Simulation summary

- Al<sub>5</sub>As<sub>2</sub>P<sub>3</sub> (No. 160), +1.5% biaxial strain in the (0001) plane, other dimensions held: DFT (PBEsol) lowest optical phonon at the zone centre (negative if imaginary) 59.75 cm⁻¹, mean electronic relative permittivity 8.861, long-wavelength refractive index (mean over directions) 2.977, birefringence (extraordinary less ordinary index) -0.021
- PtTi (No. 11): HSE06 hybrid DFT theoretical band gap 0.00 eV
- CuMo (No. 51): DFT (PBEsol) volume 13.4 Å³ per atom
- spinel GeSi<sub>2</sub>N<sub>4</sub>, at 2.5 GPa: PBEsol+D3(BJ) theoretical band gap 3.22 eV
- In5N2PAs2 (Imm2): r²SCAN+SOC (remark: doubtful: it includes the strain energy of another functional's geometry) formation energy -0.13 eV per atom
- InSc<sub>3</sub>N<sub>4</sub> (No. 221), -1% uniaxial strain along [111]: HSE06 hybrid DFT theoretical band gap 1.41 eV
- β-TiAl<sub>2</sub>O<sub>5</sub> (No. 63), -2.4% uniaxial strain along [010]: r2SCAN meta-GGA volume 10.0 Å³ per atom
- PdSbAs (No. 31), -0.8% biaxial strain in the (001) plane: DFT-LDA density of states within about 0.2 eV of the Fermi level 0.402 states/eV per atom, energy relative to the unstrained cell 1.807 meV/atom, mean in-plane stress, positive in tension -1.713 GPa
- PbSe<sub>2</sub> (No. 136): HSE06 hybrid DFT volume 30.7 Å³ per atom
- HgCdBe<sub>2</sub>S<sub>4</sub> (No. 82): r2SCAN meta-GGA (remark: without LO-TO splitting) highest zone-center phonon 527 cm⁻¹
- AlReNb<sub>6</sub> (No. 200): PET-MAD-S 1.6 (machine-learned potential) longitudinal speed of sound in a polycrystal 4.656 km/s, transverse speed of sound in a polycrystal 2.047 km/s, elastic Debye temperature 265.4 K
- Nb3V (Cmcm): AM05 density of states within about 0.2 eV of the Fermi level 1.478 states/eV per atom
- SbGa<sub>3</sub>P<sub>3</sub>As (No. 160): GFN1-xTB (tight binding) volume 24.0 Å³ per atom
- ZnCu<sub>2</sub>Au (No. 119): r2SCAN meta-GGA volume 13.5 Å³ per atom
- Cd4ZnSTe4 (R3m), -0.5% biaxial strain in the (11-20) plane: HSE06 hybrid DFT theoretical smallest direct gap 1.173 eV, energy relative to the unstrained cell 0.378 meV/atom, mean in-plane stress, positive in tension -0.379 GPa
- Mg5SSe4 (I4/mmm), -0.75% biaxial strain in the (001) plane: GW (G₀W₀@r²SCAN) theoretical smallest direct gap 3.618 eV
- ZnIn2TiO6 (R3), -3% uniaxial strain along [0001]: DFT (PBEsol) lowest optical phonon at the zone centre (negative if imaginary) 113.5 cm⁻¹, mean electronic relative permittivity 5.535, long-wavelength refractive index (mean over directions) 2.353, birefringence (extraordinary less ordinary index) -0.160
- Al<sub>6</sub>TiHf (No. 123): DFT (PBEsol) phonon-limited resistivity at 300 K 10.1 μΩ cm
- ZnNiLa<sub>2</sub> (No. 38), at 3 GPa: PET-OMat-S (machine-learned potential) lowest optical phonon at the zone centre (negative if imaginary) 63.16 cm⁻¹
- Sn<sub>3</sub>CdPb<sub>2</sub>S<sub>6</sub> (No. 12): DFT (PBEsol) elastic Debye temperature 230.5 K
- Cu<sub>2</sub>IrMg<sub>6</sub> (No. 164): PET-OMAD-S (machine-learned potential) lowest optical phonon at the zone centre (negative if imaginary) 49.60 cm⁻¹
- In<sub>2</sub>ScYN<sub>4</sub> (No. 25): LAK theoretical band gap 2.17 eV
- Nb<sub>2</sub>CSi (No. 194): PBEsol+SOC theoretical band gap 0.00 eV
- InGa5As6 (P31m): r2SCAN meta-GGA density 5.348 g/cm³, mean distance to the nearest neighbour 2.466 Å, lattice constant a 7.007 Å, lattice constant c 6.666 Å, mean distance from In to its 4 nearest neighbours 2.621 Å, mean distance from Ga to its 4 nearest neighbours 2.460 Å
- InK<sub>2</sub>H<sub>5</sub> (No. 123): DFT (PBEsol) hole mass (harmonic mean over directions) 0.665 m_e, shear modulus (Hill average) 10.35 GPa, Young's modulus (Hill average) 25.90 GPa, elastic constant C11 33.34 GPa, elastic constant C12 1.30 GPa
- NOClF<sub>4</sub> (No. 108), at 3 GPa: PET-OMAD-S+D3(BJ) (machine-learned potential) volume 12.7 Å³ per atom
- CsAuSe2O8 (P-1): DFT (PBEsol) (remark: without LO-TO splitting) highest zone-center phonon 942 cm⁻¹
- SrLaAgCu (F-43m): DFT (PBEsol) elastic constant C44 22.67 GPa, Drude plasma energy (mean over directions) 4.229 eV, resistivity times mean free path, ρλ (mean over directions) 13.91 10⁻¹⁶ Ω m², Poisson's ratio (Hill average) 0.308, longitudinal speed of sound in a polycrystal 3.430 km/s, transverse speed of sound in a polycrystal 1.807 km/s
- PbCuAsO<sub>4</sub> (No. 2), +1.5% biaxial strain in the (001) plane, other dimensions held: r2SCAN meta-GGA mean distance to the nearest neighbour 1.811 Å, shortest distance from As to its first shell of neighbours 1.687 Å, longest distance from As to its first shell of neighbours 1.711 Å
- La<sub>2</sub>CaGeO (No. 123), on the lattice of CaLa2SnO: HSE06 hybrid DFT theoretical band gap 0.00 eV
- AlV<sub>2</sub> (No. 63), +3% biaxial strain in the (010) plane: HISS volume 13.8 Å³ per atom
- CuNi (No. 141), on the lattice of AuCu: DFT (PBEsol) magnetic moment 0.21 μB per atom